Calculated properties

With LC-ωPBE, we obtain for a Si dangling bond (backed by two Si and one Ge, a centre of the Pb family) near the interface of SiO2 on Si0.75Ge0.25(001) strained to Si (0.9 Å into the Si0.75Ge0.25 from interface 1, total charge 0, reaction: Si• + H2O → Si-OH + H) (remark: one path at one site in one model; the released atom ends up bonded, not free; not checked against measurements) an EIS relative to neutral DB + H2O(g) of -0.12 eV and an ETS relative to neutral DB + H2O(g) of 0.99 eV.
With HISS, we obtain for a Ga DB backed by three N atoms near the interface of SiO2 with the polar faces of GaN (0.7 Å into the GaN from interface 1, the Ga face, (0001), of GaN against SiO2, total charge 0, reaction: Ga• + H2O → Ga-OH + H) (remark: one path at one site in one model; the released atom ends up bonded, not free; an end point may not be fully relaxed; may include a change elsewhere in the stack; not checked against measurements) an EIS relative to neutral DB + H2O(g) of -1.38 eV and an ETS relative to neutral DB + H2O(g) of 0.50 eV.
With r²SCAN+rVV10, we obtain for germanium dangling bond with two Ge neighbors and one O neighbor, near the interface between Ge(001) and GeO2 (0.9 Å into the Ge from interface 1, total charge 0, reaction: Ge• + H2O → Ge-OH + H) (remark: one path at one site in one model; the released atom ends up bonded, not free; an end point may not be fully relaxed; the path dips below its start; not checked against measurements) an EIS relative to neutral DB + H2O(g) of -0.21 eV.
With RPBE, we obtain for an unsaturated bond on a Si atom bonded to three C atoms, close to the interface of Al2O3 on 4H-SiC(0001) (0.8 Å into the 4H-SiC from interface 1, the Si face, (0001), of 4H-SiC against Al2O3, total charge 0, reaction: Si• + H2O → Si-OH + H) (remark: one path at one site in one model; an end point may not be fully relaxed; not checked against measurements) an EIS relative to neutral DB + H2O(g) of 0.54 eV.